Formula  Space group  System  Method  Remark  Result
CaSO4·2H2O  C2/c, monoclinic  CB electrons  HSE06 + SOC  -  Seebeck coefficient (1e+18 cm⁻³ doping, 600 K) -503 μV/K; Seebeck coefficient (1e+19 cm⁻³ doping, 600 K) -308 μV/K; Seebeck coefficient (1e+20 cm⁻³ doping, 600 K) -131 μV/K
HgZnSe2  Pmn21, orthorhombic  p-type transport  r2SCAN + SOC  The undoped crystal's own electrons and holes change the coefficient by 10 μV/K or more up to 10¹⁸ per cm³ at 600 K and up to 10¹⁹ at 900 K, and the second set's often at heavier doping and lower temperature too. Those values, of which some even have their sign reversed, hang on the gap, and on giving electrons and holes the same relaxation time. r2SCAN usually makes a gap too narrow. HSE06 gives these bands a gap of 0.81 eV  Seebeck coefficient (1e+18 cm⁻³ doping, 600 K) 153 μV/K; Seebeck coefficient (1e+19 cm⁻³ doping, 600 K) 328 μV/K; Seebeck coefficient (1e+20 cm⁻³ doping, 600 K) 164 μV/K; Seebeck coefficient (1e+21 cm⁻³ doping, 600 K) 68 μV/K
PbZr3O8  I-42m, tetragonal  CB electrons  HSE06 + SOC  -  Seebeck coefficient (1e+18 cm⁻³ doping, 600 K) -572 μV/K; Seebeck coefficient (1e+19 cm⁻³ doping, 600 K) -375 μV/K; Seebeck coefficient (1e+20 cm⁻³ doping, 600 K) -190 μV/K; Seebeck coefficient (1e+21 cm⁻³ doping, 600 K) -71 μV/K
Si2Se  Cmcm, orthorhombic  CB electrons  HSE06 + SOC  -  Seebeck coefficient (1e+18 cm⁻³ doping, 600 K) -431 μV/K; Seebeck coefficient (1e+19 cm⁻³ doping, 600 K) -321 μV/K; Seebeck coefficient (1e+20 cm⁻³ doping, 600 K) -130 μV/K
K3ReO2(CN)4  P-1, triclinic  CB electrons  HSE06 + SOC  The electrons are so heavy that they may hop rather than move in bands, which the calculation assumes  Seebeck coefficient (1e+18 cm⁻³ doping, 600 K) -766 μV/K; Seebeck coefficient (1e+19 cm⁻³ doping, 600 K) -568 μV/K; Seebeck coefficient (1e+20 cm⁻³ doping, 600 K) -369 μV/K; Seebeck coefficient (1e+21 cm⁻³ doping, 600 K) -161 μV/K
Bi2Sn2Te5  P-3m1, trigonal  CB electrons  r2SCAN + SOC  The undoped crystal's own electrons and holes change the coefficient by 10 μV/K or more up to 10¹⁹ per cm³ at 300 K, up to 10²⁰ at 600 K and up to 10²⁰ at 900 K, and the second set's often at heavier doping and lower temperature too. Those values, of which some even have their sign reversed, hang on the overlap, and on giving electrons and holes the same relaxation time. r2SCAN can close a real gap. HSE06 gives these bands no gap  Seebeck coefficient (1e+18 cm⁻³ doping, 600 K) 114 μV/K; Seebeck coefficient (1e+19 cm⁻³ doping, 600 K) 102 μV/K; Seebeck coefficient (1e+20 cm⁻³ doping, 600 K) -17 μV/K
C2H8NNaO6P2  P-1  electrons  HSE06 + SOC  -  Seebeck coefficient (1e+18 cm⁻³ doping, 600 K) -554 μV/K; Seebeck coefficient (1e+19 cm⁻³ doping, 600 K) -357 μV/K; Seebeck coefficient (1e+20 cm⁻³ doping, 600 K) -172 μV/K; Seebeck coefficient (1e+21 cm⁻³ doping, 600 K) -41 μV/K
Li2CeP2  P-3m1, trigonal  p-type transport  r2SCAN + SOC  The undoped crystal's own electrons and holes change the coefficient by 10 μV/K or more up to 10¹⁸ per cm³ at 600 K and up to 10¹⁹ at 900 K, and the second set's often at heavier doping and lower temperature too. Those values hang on the gap, and on giving electrons and holes the same relaxation time. r2SCAN usually makes a gap too narrow. HSE06 gives these bands a gap of 1.36 eV  Seebeck coefficient (1e+18 cm⁻³ doping, 600 K) 775 μV/K; Seebeck coefficient (1e+19 cm⁻³ doping, 600 K) 628 μV/K; Seebeck coefficient (1e+20 cm⁻³ doping, 600 K) 431 μV/K; Seebeck coefficient (1e+21 cm⁻³ doping, 600 K) 238 μV/K
rosenhahnite (Ca3Si3O8(OH)2)  -  p-type transport  HSE06 + SOC  The holes are so heavy that they may hop rather than move in bands, which the calculation assumes  Seebeck coefficient (1e+18 cm⁻³ doping, 600 K) 727 μV/K; Seebeck coefficient (1e+19 cm⁻³ doping, 600 K) 528 μV/K; Seebeck coefficient (1e+20 cm⁻³ doping, 600 K) 330 μV/K; Seebeck coefficient (1e+21 cm⁻³ doping, 600 K) 129 μV/K
GeTe2  I-42d  holes  HSE06 + SOC  -  Seebeck coefficient (1e+18 cm⁻³ doping, 600 K) 492 μV/K; Seebeck coefficient (1e+19 cm⁻³ doping, 600 K) 312 μV/K; Seebeck coefficient (1e+20 cm⁻³ doping, 600 K) 160 μV/K; Seebeck coefficient (1e+21 cm⁻³ doping, 600 K) 73 μV/K
chalcopyrite GaAlAs2  I-42d  holes  HSE06 + SOC  -  Seebeck coefficient (1e+18 cm⁻³ doping, 600 K) 574 μV/K; Seebeck coefficient (1e+19 cm⁻³ doping, 600 K) 377 μV/K; Seebeck coefficient (1e+20 cm⁻³ doping, 600 K) 198 μV/K; Seebeck coefficient (1e+21 cm⁻³ doping, 600 K) 83 μV/K
ZnGeO3  Pnma, orthorhombic  p-type transport  r2SCAN + SOC  -  Seebeck coefficient (1e+18 cm⁻³ doping, 600 K) 810 μV/K; Seebeck coefficient (1e+19 cm⁻³ doping, 600 K) 611 μV/K; Seebeck coefficient (1e+20 cm⁻³ doping, 600 K) 414 μV/K; Seebeck coefficient (1e+21 cm⁻³ doping, 600 K) 220 μV/K
Cu2ScInO4  P-3m1, trigonal  CB electrons  r2SCAN + SOC  The undoped crystal's own electrons and holes change the coefficient by 10 μV/K or more up to 10¹⁸ per cm³ at 900 K, and the second set's often at heavier doping and lower temperature too. Those values hang on the gap, and on giving electrons and holes the same relaxation time. r2SCAN usually makes a gap too narrow. HSE06 gives these bands a gap of 2.10 eV  Seebeck coefficient (1e+18 cm⁻³ doping, 600 K) -511 μV/K; Seebeck coefficient (1e+19 cm⁻³ doping, 600 K) -315 μV/K; Seebeck coefficient (1e+20 cm⁻³ doping, 600 K) -138 μV/K
Bi14Mo5O36  C2, monoclinic  CB electrons  HSE  -  Seebeck coefficient (1e+18 cm⁻³ doping, 600 K) -685 μV/K; Seebeck coefficient (1e+19 cm⁻³ doping, 600 K) -486 μV/K; Seebeck coefficient (1e+20 cm⁻³ doping, 600 K) -288 μV/K; Seebeck coefficient (1e+21 cm⁻³ doping, 600 K) -93 μV/K
Ca2NbN3  C2/c, monoclinic  CB electrons  r2SCAN + SOC  -  Seebeck coefficient (1e+18 cm⁻³ doping, 600 K) -582 μV/K; Seebeck coefficient (1e+19 cm⁻³ doping, 600 K) -384 μV/K; Seebeck coefficient (1e+20 cm⁻³ doping, 600 K) -197 μV/K; Seebeck coefficient (1e+21 cm⁻³ doping, 600 K) -66 μV/K
InSbSe2  R-3m, rhombohedral  p-type transport  HSE06 + SOC  -  Seebeck coefficient (1e+18 cm⁻³ doping, 600 K) 22 μV/K; Seebeck coefficient (1e+19 cm⁻³ doping, 600 K) 33 μV/K; Seebeck coefficient (1e+20 cm⁻³ doping, 600 K) 107 μV/K; Seebeck coefficient (1e+21 cm⁻³ doping, 600 K) 69 μV/K
La2HfN2S2  I4/mmm, tetragonal  CB electrons  HSE06 + SOC  -  Seebeck coefficient (1e+18 cm⁻³ doping, 600 K) -552 μV/K; Seebeck coefficient (1e+19 cm⁻³ doping, 600 K) -357 μV/K; Seebeck coefficient (1e+20 cm⁻³ doping, 600 K) -174 μV/K; Seebeck coefficient (1e+21 cm⁻³ doping, 600 K) -57 μV/K
NaIO2F2  Cmcm, orthorhombic  CB electrons  HSE06 + SOC  -  Seebeck coefficient (1e+18 cm⁻³ doping, 600 K) -758 μV/K; Seebeck coefficient (1e+19 cm⁻³ doping, 600 K) -560 μV/K; Seebeck coefficient (1e+20 cm⁻³ doping, 600 K) -361 μV/K; Seebeck coefficient (1e+21 cm⁻³ doping, 600 K) -165 μV/K
orthorhombic AgInSe2  -  CB electrons  HSE06 + SOC  -  Seebeck coefficient (1e+18 cm⁻³ doping, 600 K) -299 μV/K; Seebeck coefficient (1e+19 cm⁻³ doping, 600 K) -128 μV/K
ScInO3  R-3  electrons  r2SCAN + SOC  -  Seebeck coefficient (1e+18 cm⁻³ doping, 600 K) -487 μV/K; Seebeck coefficient (1e+19 cm⁻³ doping, 600 K) -291 μV/K; Seebeck coefficient (1e+20 cm⁻³ doping, 600 K) -120 μV/K
Ca2Ni3O8  C2/m, monoclinic  CB electrons  r2SCAN+U + SOC  The undoped crystal's own electrons and holes change the coefficient by 10 μV/K or more up to 10¹⁹ per cm³ at 900 K, and the second set's often at heavier doping and lower temperature too. Those values hang on the gap, and on giving electrons and holes the same relaxation time. HSE06 gives these bands a gap of 2.47 eV  Seebeck coefficient (1e+18 cm⁻³ doping, 600 K) -764 μV/K; Seebeck coefficient (1e+19 cm⁻³ doping, 600 K) -566 μV/K; Seebeck coefficient (1e+20 cm⁻³ doping, 600 K) -368 μV/K; Seebeck coefficient (1e+21 cm⁻³ doping, 600 K) -173 μV/K
BaAgAuSe2  Cmme, orthorhombic  p-type transport  HSE06 + SOC  -  Seebeck coefficient (1e+18 cm⁻³ doping, 600 K) 471 μV/K; Seebeck coefficient (1e+19 cm⁻³ doping, 600 K) 277 μV/K; Seebeck coefficient (1e+20 cm⁻³ doping, 600 K) 110 μV/K
CdZnO2  Pna21  holes  r2SCAN + SOC  The undoped crystal's own electrons and holes change the coefficient by 10 μV/K or more up to 10¹⁹ per cm³ at 600 K and up to 10²⁰ at 900 K, and the second set's often at heavier doping and lower temperature too. Those values, of which some even have their sign reversed, hang on the gap, and on giving electrons and holes the same relaxation time. r2SCAN usually makes a gap too narrow. HSE06 gives these bands a gap of 1.59 eV  Seebeck coefficient (1e+18 cm⁻³ doping, 600 K) 20 μV/K; Seebeck coefficient (1e+19 cm⁻³ doping, 600 K) 515 μV/K; Seebeck coefficient (1e+20 cm⁻³ doping, 600 K) 340 μV/K; Seebeck coefficient (1e+21 cm⁻³ doping, 600 K) 164 μV/K
Y2MgF8  C2/m  electrons  r2SCAN + SOC  -  Seebeck coefficient (1e+18 cm⁻³ doping, 600 K) -665 μV/K; Seebeck coefficient (1e+19 cm⁻³ doping, 600 K) -469 μV/K; Seebeck coefficient (1e+20 cm⁻³ doping, 600 K) -286 μV/K; Seebeck coefficient (1e+21 cm⁻³ doping, 600 K) -155 μV/K
Ba3P4  Fdd2, orthorhombic  CB electrons  HSE06 + SOC  -  Seebeck coefficient (1e+18 cm⁻³ doping, 600 K) -611 μV/K; Seebeck coefficient (1e+19 cm⁻³ doping, 600 K) -414 μV/K; Seebeck coefficient (1e+20 cm⁻³ doping, 600 K) -226 μV/K; Seebeck coefficient (1e+21 cm⁻³ doping, 600 K) -80 μV/K
Ba2GeTe2Se2  P21/m, monoclinic  p-type transport  HSE06 + SOC  -  Seebeck coefficient (1e+18 cm⁻³ doping, 600 K) 512 μV/K; Seebeck coefficient (1e+19 cm⁻³ doping, 600 K) 317 μV/K; Seebeck coefficient (1e+20 cm⁻³ doping, 600 K) 144 μV/K; Seebeck coefficient (1e+21 cm⁻³ doping, 600 K) 41 μV/K
Ca5Al6O14  Cmc21, orthorhombic  CB electrons  HSE06 + SOC  -  Seebeck coefficient (1e+18 cm⁻³ doping, 600 K) -477 μV/K; Seebeck coefficient (1e+19 cm⁻³ doping, 600 K) -282 μV/K; Seebeck coefficient (1e+20 cm⁻³ doping, 600 K) -113 μV/K
HfSnO4  I41md, tetragonal  CB electrons  HSE06 + SOC  -  Seebeck coefficient (1e+18 cm⁻³ doping, 600 K) -448 μV/K; Seebeck coefficient (1e+19 cm⁻³ doping, 600 K) -255 μV/K; Seebeck coefficient (1e+20 cm⁻³ doping, 600 K) -94 μV/K
ScRhF6  R-3, rhombohedral  p-type transport  r2SCAN + SOC  The holes are so heavy that they may hop rather than move in bands, which the calculation assumes  Seebeck coefficient (1e+18 cm⁻³ doping, 600 K) 875 μV/K; Seebeck coefficient (1e+19 cm⁻³ doping, 600 K) 677 μV/K; Seebeck coefficient (1e+20 cm⁻³ doping, 600 K) 478 μV/K; Seebeck coefficient (1e+21 cm⁻³ doping, 600 K) 280 μV/K
Fe2P-type Pt2Ge  P-62m, hexagonal  CB electrons  HSE06 + SOC  -  Seebeck coefficient (1e+18 cm⁻³ doping, 600 K) 5 μV/K; Seebeck coefficient (1e+19 cm⁻³ doping, 600 K) 5 μV/K; Seebeck coefficient (1e+20 cm⁻³ doping, 600 K) 5 μV/K; Seebeck coefficient (1e+21 cm⁻³ doping, 600 K) 6 μV/K
K3Nb3O6(BO3)2  P31m  holes  HSE06 + SOC  -  Seebeck coefficient (1e+18 cm⁻³ doping, 600 K) 854 μV/K; Seebeck coefficient (1e+19 cm⁻³ doping, 600 K) 655 μV/K; Seebeck coefficient (1e+20 cm⁻³ doping, 600 K) 458 μV/K; Seebeck coefficient (1e+21 cm⁻³ doping, 600 K) 265 μV/K
KSeO2F  P21/m, monoclinic  p-type transport  HSE06 + SOC  -  Seebeck coefficient (1e+18 cm⁻³ doping, 600 K) 773 μV/K; Seebeck coefficient (1e+19 cm⁻³ doping, 600 K) 574 μV/K; Seebeck coefficient (1e+20 cm⁻³ doping, 600 K) 376 μV/K; Seebeck coefficient (1e+21 cm⁻³ doping, 600 K) 184 μV/K